{"formula": "CrO(SO4)", "sg": "P-1, no. 2", "case": "element: Cr", "xc": "PBEsol+U+V (U and V by linear response)", "largest atomic magnetic moment from PBEsol+U+V [Bohr magnetons]": 2.20}
{"formula": "2H-BaNiO3", "sg": "P63/mmc, no. 194", "case": "element: Ni", "xc": "PBEsol+U+V (U and V by linear response)", "largest atomic magnetic moment from PBEsol+U+V [Bohr magnetons]": 0.00}
{"formula": "K3FeF6", "sg": "Fm-3m, no. 225", "xc": "PBEsol+U+V (U and V by linear response)", "largest atomic magnetic moment from PBEsol+U+V [Bohr magnetons]": 3.94}
{"formula": "He2FeZrF6", "sg": "I4/mmm", "xc": "PBEsol+U+V (U and V by linear response)", "largest atomic magnetic moment from PBEsol+U+V [Bohr magnetons]": 3.45}
{"formula": "Rb2MnF5", "sg": "P4/mmm", "case": "element: Mn", "xc": "PBEsol+U+V (U and V by linear response)", "largest atomic magnetic moment from PBEsol+U+V [Bohr magnetons]": 3.23}
{"formula": "MoBr2F", "sg": "Cmcm, no. 63", "case": "element: Mo", "xc": "PBEsol+U+V (U and V by linear response)", "largest atomic magnetic moment from PBEsol+U+V [Bohr magnetons]": 1.67}
{"formula": "MgFeO3", "sg": "R3, no. 146", "case": "element: Fe", "xc": "PBEsol+U+V (U and V by linear response)", "largest atomic magnetic moment from PBEsol+U+V [Bohr magnetons]": 3.84}
{"formula": "MnSO4", "sg": "I-4, no. 82", "xc": "PBEsol+U+V (U and V by linear response)", "largest atomic magnetic moment from PBEsol+U+V [Bohr magnetons]": 4.12}